Computed values

trigonal YZr2Ru3 in No. 164 was studied in r2SCAN, where its volume per atom equals 18 A^3/atom.

Zr2ZnSb3 in P-4m2 was studied in r2SCAN, where its ΔEf equals -0.6 eV/atom.

tetragonal ordered AgIn0.5Al0.5Se2 in No. 82 (temperature: 300) was studied in HSE06, where its κL along the highest-κL direction (BTE, HSE06, 300 K) equals 1.13 W/m·K, its orientation-averaged phonon thermal conductivity at 300 K excluding phonon-isotope scattering (BTE with the HSE06 hybrid functional) equals 1.12 W/m·K, its relative contribution of four-phonon processes to the scattering of heat-carrying modes at 300 K, from the Boltzmann transport equation with HSE06 equals 28.5 %, its phonon MFP at 50% of cumulative κL at 300 K from the HSE06 Boltzmann transport equation equals 52.1 nm, its HSE06 lattice thermal conductivity in the a direction at 300 K from the phonon BTE equals 1.13 W/m·K and its phononic thermal conductivity κph parallel to the crystallographic b axis at 300 K from the BTE at the HSE06 level equals 1.13 W/m·K.

Within the Boltzmann equation for a metal (on r2SCAN's electron-phonon coupling, with PBEsol's spin-orbit correction), monoclinic Ca2Ir2Si in No. 15 is found to have a r2SCAN electron mean free path at 300 K, including any spin-orbit correction of 14.0 nm, a phonon-limited electrical resistivity at 300 K (r2SCAN, including any spin-orbit correction) of 33.60 μΩ cm, a r2SCAN square-wire resistivity ρ (w = 8 nm, T = 300 K, any SOC correction included) of 56.3 μΩ cm, an electron Drude lifetime τD at T = 300 K from r2SCAN, with spin–orbit correction if any of 29.8 fs, a resistivity anisotropy ρ_max/ρ_min (r2SCAN, with any spin-orbit correction) of 6.48 and an electrical resistivity due to phonon scattering at 300 K in the direction of highest conductivity (r²SCAN plus any spin-orbit coupling correction) of 15.74 μΩ cm.